Simulation summary

When orthorhombic silicon diarsenide is calculated with r2SCAN+D4, the sliding energy barrier is 0.72 meV/Å².
When Zn_i in verbeekite (palladium diselenide) is calculated with a hydrogen-like model (on r2SCAN's band mass) (remark: a hydrogen-like estimate), the donor ionisation energy (EC − ED) is 0.01 eV and the deepest defect level measured from the nearest band edge is 0.02 eV.
When zinc cyanamide (ZnCN2) (space group No. 122) is calculated with r2SCAN+rVV10, the E_f is -0.17 eV per atom.
We ran HSE06 hybrid DFT on Nd2SiP (space group No. 63) and found that its E_f is -1.31 eV per atom.
We ran DFT (PBEsol) on Sc3ZrO (space group Pm-3m) and found that its D_calc is 4.52 g/cm^3, its E_compound − E_competing phases is 93 meV per atom and its D(EF) is 1.31 per eV per atom.
We ran HSE06 hybrid DFT on TbCuAsO (space group No. 129) and found that its E_f is -1.80 eV per atom.
When HgCdAsBr (space group No. 51) is calculated with NEVPT2, the ligand-field excitation energy to the ⁴T_1(F) state of cobalt(II) is 0.625 eV and the E(⁴T_1(P)) of Co²⁺ is 2.24 eV.
When Zn_Al in Al2CS (space group No. 122) is calculated with the study of a defect (r2SCAN, along one configuration coordinate), the defect emission linewidth (FWHM) at T = 300 K is 0.37 eV and the defect Huang-Rhys factor S is 6.7.
When the (11-23) YRh2 surface (space group No. 194) is calculated with r2SCAN+rVV10, the specific surface energy is 2.19 J/m².
When Chevrel-phase Mo3Se4 is calculated with r2SCAN meta-GGA, the D_calc is 6.46 g/cm^3, the E_compound − E_competing phases is 38 meV per atom, the atomization energy per atom is 4.46 eV per atom and the D(EF) is 0.51 per eV per atom. As measured, it has a density of 6.81 g/cm³ (rhombohedral Chevrel phase).
We ran r2SCAN meta-GGA on neutral v_Zn in Gd2Zn6Ge3 (space group No. 189) (Zn-rich) and found that its E_f is 0.36 eV.
When the (001) orthorhombic BaZn2As2 surface is calculated with r2SCAN+rVV10, the specific surface energy is 0.83 J/m².